Calculated properties

| compound | symmetry | method | electron effective mass [electron masses] |
|---|---|---|---|
| monoclinic CeK$_2$SbSe$_4$ | #10 | r2SCAN+rVV10 | 0.37 |
| monoclinic BaInLaSe$_4$ | #11 | r2SCAN+rVV10 | 0.54 |
| orthorhombic C$_{18}$H$_{14}$N$_2$O$_5$ | #36 | r2SCAN+rVV10 | 6.50 |
| monoclinic lithium carbonate | - | DFT (r2SCAN) | 1.90 |
| triclinic FeLi$_4$O$_{12}$Te$_2$V | #1 | r2SCAN+U | 3.10 |
| FeC6O2N6H8 | C2/m | r2SCAN+rVV10 | 25.00 |
| TlHgV2Br8 | P1 | r2SCAN+U+rVV10 | 2.20 |
| orthorhombic Ca$_2$HfSe$_4$ | #55 | r2SCAN+rVV10 | 0.56 |
| orthorhombic P$_6$PrSi$_2$ | #36 | DFT (r2SCAN) | 0.95 |
| rhombohedral K$_2$O$_{12}$PtTe$_3$ | #166 | DFT (r2SCAN) | 0.59 |
| tetragonal ordered FeSe$_{0.5}$S$_{0.5}$ | #99 | r2SCAN+rVV10 | 1.90 |
| rhombohedral ordered Ba$_{0.5}$Ca$_{0.5}$Se | #160 | r2SCAN+rVV10 | 0.60 |
| tetragonal PdSe (palladium(II) selenide) | #135 | DFT (r2SCAN) | 0.29 |
| monoclinic Mg$_2$Rb$_3$S$_6$U | #12 | r2SCAN+rVV10 | 6.40 |
| C18H8F6N2 | P21/c | r2SCAN+rVV10 | 4.80 |
| LaGeSe3 | P21/c | r2SCAN+rVV10 | 0.80 |
| monoclinic Cu$_2$Na$_2$S$_8$Zr$_3$ | #12 | DFT (r2SCAN) | 0.95 |
| rhombohedral BeP$_2$N$_4$ (beryllium phosphorus nitride) | #148 | DFT (r2SCAN) | 0.95 |
| wurtzite-stannite Cu2HgGeS4 | Pmn21 | DFT (r2SCAN) | 0.12 |
| Cs3TiOF5 | I4mm | DFT (r2SCAN) | 14.00 |
| Li4FeSbTe2O12 | P1 | r2SCAN+U | 0.71 |
| monoclinic ILa$_2$O$_8$Tl | #12 | DFT (r2SCAN) | 0.60 |
| Cs3Tb2YSe6 | C2/m | r2SCAN+rVV10 | 0.47 |
| γ-iron oxyhydroxide | #36 | r2SCAN+U+rVV10 | 3.40 |
| Na2In2Te3S | C2 | r2SCAN+rVV10 | 0.25 |
| La3SiO2N3 | Fmm2 | DFT (r2SCAN) | 1.30 |
| C22H13BrO3 | P-1 | r2SCAN+rVV10 | 9.70 |
| hexagonal Ca$_3$O$_3$S$_4$V$_2$ | #173 | DFT (r2SCAN) | 4.20 |
| monoclinic C$_{15}$H$_{10}$BrNO$_2$ | #9 | r2SCAN+rVV10 | 7.60 |
| monoclinic C$_8$H$_{24}$Cl$_2$N$_2$Si$_4$ | #14 | r2SCAN+rVV10 | 0.56 |
| LiH2Cl | Amm2 | r2SCAN+rVV10 | 1.00 |
| C11H13NO | P21 | r2SCAN+rVV10 | 8.40 |